InGaZnO<sub>4</sub> in the amorphous state, Zn atom (bonded to 4 O; 3.39 Å from the defect) at an O vacancy holding one H (charge -1; as H on metal; the missing O was bonded to 2 Ga and 1 Zn; nearest metals Ga at 1.9 Å, Zn at 2.1 Å, Ga at 2.7 Å, Ga at 3.1 Å and Zn at 3.4 Å)
functional: r2SCAN
remark: not checked against measurements; a learned potential made the glass; it may ionize in a larger cell; metals trap two of the electrons, and in HSE06 such forms are almost never as stable as charge +1; without the cell's charged background, about 0.2 eV higher per unit of positive charge; with the core hole its sign may differ
Zn 1s binding energy shift in the initial-state approximation, relative to the Zn mean in the pristine film: -0.11 eV
ΔE<sub>B</sub>(Zn 1s, initial state) with respect to the same site in the defect-free cell: -0.12 eV